At the r²SCAN level, the (001) surface of TiPtAu (P4/nmm) shows a work function of 4.93 eV. At the PBE level, a (001)-oriented orthorhombic Ir2ThLa surface (Pmmn, No. 59) shows a work function of 2.48 eV. According to PBE, a (001)-oriented tetragonal Os2BaP2 surface (I4/mmm, No. 139) has a work function of 1.36 eV. According to PBE, a (101)-oriented tetragonal Cu2KSe2 surface (I4/mmm, No. 139) has a work function of 4.90 eV. At the PBE level, a (011)-oriented orthorhombic La3Li4Ge4 surface (Immm, No. 71) shows a work function of 3.11 eV. According to r²SCAN, a (001)-oriented tetragonal Ru2TbSi2 surface (I4/mmm, No. 139) has a work function of 2.45 eV. At the r²SCAN level, a (331)-oriented L21 InZrPd2 surface shows a work function of 4.27 eV. According to r²SCAN, the (210) surface of B2 RhGa (Pm-3m) has a work function of 4.59 eV. At the r²SCAN level, a (10-10)-oriented hexagonal Pt2Si3 surface (P63/mmc, No. 194) shows a work function of 4.93 eV. At the PBE level, the (010) surface of ThSn2 (Cmcm) shows a work function of 3.86 eV. At the r²SCAN level, the (001) surface of YRu2Si2 (I4/mmm) shows a work function of 2.40 eV. According to r2SCAN+rVV10, a (001)-oriented tetragonal ZrYTe surface (I4/mmm, No. 139) has a work function of 2.36 eV.